First-principles data

[r2SCAN on r2SCAN+rVV10 geometries] substrate-free HfO2 film with a thickness of 3 cation layers, cut parallel to the (001) plane of the polar Pca21 crystal, polar axis c, with 2 H2O taken up on each face and 1 × (H⁺ taken off on the positive face and H⁺ added on the negative face) per 26 Å² cell (remark: not checked against measurements; sensitive to the arrangement of H): vacuum-level shift on going from the negatively to the positively polarised face = 0.48 eV
[r2SCAN+rVV10] substrate-free Hf0.5Zr0.5O2 film with a thickness of 8 cation layers, cut parallel to the (001) plane of the polar Pca21 crystal, polar axis c, Hf and Zr in alternate planes, with 2 H2O taken up on each face and 1 × (H⁺ taken off on the positive face and H⁺ added on the negative face) per 26 Å² cell (remark: not checked against measurements; sensitive to the arrangement of H): vacuum-level shift on going from the negatively to the positively polarised face = 0.69 eV